monoclinic BaTiO2S in #6; DFT-PBE; total (electronic + ionic) dielectric constant 29.2
cubic Mg4PbSiO8 in #216; DFT-PBEsol; total (electronic + ionic) dielectric constant 11.3